DFT results

We ran rev-vdW-DF2 on r²SCAN+rVV10 geometries on single Na atom on suspended 1H-MoS2 monolayer with a 21.8° 5-7 tilt grain boundary having S-S bonds (remark: the same calculation in r2SCAN+rVV10 missed its lab check) and found that its binding energy at the global-minimum site with respect to the free atom, positive if bound is 2.25 eV, its penetration transition-state energy vs. free atom is 0.89 eV, its ΔE at the most stable site, relative to an adatom on the defect-free sheet is -1.06 eV and its energy difference between the penetration transition state and an adatom on the pristine sheet, positive if the transition state is higher is 2.08 eV.
We ran RPBE on r²SCAN+rVV10 geometries on Li (single atom) / free-standing pristine 1L 1H-WS2 (remark: the same calculation in r2SCAN+rVV10 missed its lab check) and found that its binding energy at the global-minimum site with respect to the free atom, positive if bound is 0.95 eV and its penetration transition-state energy vs. free atom is 3.74 eV.